{"formula": "amorphous In-Ga oxide (In:Ga = 1:2)", "case": "Ga atom (bonded to 4 O; 3.38 Å from the defect) at interstitial H (charge +1; as a hydroxyl; nearest metals Ga at 2.2 Å, Ga at 2.4 Å, Ga at 2.5 Å, In at 2.9 Å and Ga at 3.3 Å)", "xc": "r²SCAN", "remark": "not checked against measurements; a learned potential made the glass; without the cell's charged background, about 0.2 eV higher per unit of positive charge; with the core hole its sign may differ", "initial-state Ga 1s binding-energy shift (relative to its element's mean in the defect-free film) [eV]": 0.01, "initial-state Ga 1s binding-energy shift (relative to the same atom without the defect) [eV]": 0.02}
{"formula": "non-crystalline In-Ga oxide of metal composition In:Ga = 1:5", "case": "Ga atom (with a share of the trapped electrons; neighbours O at 1.86, 1.91 and 1.98 Å; nearest metal Ga at 2.38 Å; 5.47 Å from the defect) at interstitial H (charge -1; as a hydroxyl; nearest metals Ga at 2.6 Å, Ga at 2.6 Å, Ga at 2.8 Å, Ga at 2.8 Å and In at 3.0 Å)", "xc": "r²SCAN", "remark": "not checked against measurements; a learned potential made the glass; the structure isn't a minimum in HSE06; metals trap two of the electrons, and in HSE06 such forms are almost never as stable as charge +1; includes a lasting rearrangement of the glass; without the cell's charged background, about 0.2 eV higher per unit of positive charge; with the core hole its sign may differ", "initial-state Ga 1s binding-energy shift (relative to its element's mean in the defect-free film) [eV]": 0.27, "initial-state Ga 1s binding-energy shift (relative to the same atom without the defect) [eV]": -0.29}